Computed values

| formula | symmetry | system | theory | result |
|---|---|---|---|---|
| BaCrV2O8 | P-3m1 | - | PET-OMat-S (machine-learned potential) | Voigt–Reuss–Hill shear modulus 20.54 GPa; Young's modulus (Voigt–Reuss–Hill average) 55.50 GPa; elastic constant C11 130.3 GPa; elastic constant C12 72.74 GPa; elastic constant C13 29.07 GPa; elastic constant C33 76.81 GPa |
| Ag2InAlS2TeSe | P1 | - | PET-MAD-S 1.6 (machine-learned potential) | Voigt–Reuss–Hill shear modulus 15.21 GPa; Young's modulus (Voigt–Reuss–Hill average) 41.47 GPa; Poisson's ratio from the Hill-averaged bulk and shear moduli 0.363; polycrystalline longitudinal elastic wave velocity vl 3.745 km/s; S-wave velocity of the polycrystalline material 1.735 km/s; Debye temperature (elastic) 196.9 K |
| Ag2ZnSiTe4 | I-4 | - | PET-OMat-S+D3(BJ) (machine-learned potential) | Voigt–Reuss–Hill shear modulus 14.21 GPa; Young's modulus (Voigt–Reuss–Hill average) 38.77 GPa; elastic constant C11 61.99 GPa; elastic constant C12 42.20 GPa; elastic constant C13 42.01 GPa; elastic constant C33 53.35 GPa |
| AlTeF | P-1 | - | r²SCAN+D3(BJ) | Voigt–Reuss–Hill shear modulus 14.44 GPa; Young's modulus (Voigt–Reuss–Hill average) 35.86 GPa; Poisson's ratio from the Hill-averaged bulk and shear moduli 0.241 |
| CsHF2 | P63/mmc | - | SevenNet-0 (machine-learned potential) | Voigt–Reuss–Hill shear modulus 2.11 GPa; Young's modulus (Voigt–Reuss–Hill average) 6.07 GPa; elastic constant C11 24.14 GPa; elastic constant C12 13.10 GPa; elastic constant C13 12.14 GPa; elastic constant C33 22.74 GPa |
| Cs3Cl2Br | P-6m2 | - | LDA | Voigt–Reuss–Hill shear modulus 7.02 GPa; Young's modulus (Voigt–Reuss–Hill average) 18.69 GPa; elastic constant C11 22.69 GPa; elastic constant C12 15.42 GPa; elastic constant C13 14.35 GPa |
| CdZnS2 | P4/mmm | on the lattice of CdZnSe2 | PET-OMAD-S (machine-learned potential) | Voigt–Reuss–Hill shear modulus 24.22 GPa; Young's modulus (Voigt–Reuss–Hill average) 61.65 GPa; elastic constant C11 84.58 GPa; elastic constant C12 14.92 GPa; elastic constant C13 35.71 GPa; elastic constant C33 64.51 GPa |
| NbNi2Pt3Al2 | P3m1 | - | PET-OMat-S (machine-learned potential) | Voigt–Reuss–Hill shear modulus 47.38 GPa; Young's modulus (Voigt–Reuss–Hill average) 131.0 GPa; elastic constant C11 251.6 GPa; elastic constant C12 189.5 GPa; elastic constant C13 124.8 GPa; elastic constant C33 288.1 GPa |
| CsNaOsO4 | I-4 | - | GGA-PBEsol | Voigt–Reuss–Hill shear modulus 5.38 GPa; Young's modulus (Voigt–Reuss–Hill average) 14.54 GPa; elastic constant C11 29.02 GPa; elastic constant C12 8.36 GPa; elastic constant C13 12.15 GPa; elastic constant C33 24.32 GPa |
| Ba2Au2Sn | C2/c | - | SevenNet-0 (machine-learned potential) | Voigt–Reuss–Hill shear modulus 11.95 GPa; Young's modulus (Voigt–Reuss–Hill average) 32.02 GPa; Poisson's ratio from the Hill-averaged bulk and shear moduli 0.340; polycrystalline longitudinal elastic wave velocity vl 2.440 km/s; S-wave velocity of the polycrystalline material 1.202 km/s; Debye temperature (elastic) 127.1 K |
| Sr2Au6Pb | Fm-3m | - | PET-MAD-S 1.6 (machine-learned potential) | Voigt–Reuss–Hill shear modulus 11.40 GPa; Young's modulus (Voigt–Reuss–Hill average) 32.17 GPa; elastic constant C11 93.26 GPa; elastic constant C12 44.43 GPa; elastic constant C44 6.46 GPa; Poisson's ratio from the Hill-averaged bulk and shear moduli 0.412 |
| ZrWTi3C5 | R3m | - | PET-MAD-S 1.6 (machine-learned potential) | Voigt–Reuss–Hill shear modulus 166.9 GPa; Young's modulus (Voigt–Reuss–Hill average) 406.0 GPa; elastic constant C11 458.2 GPa; elastic constant C12 123.3 GPa; elastic constant C13 138.7 GPa; elastic constant C33 429.0 GPa |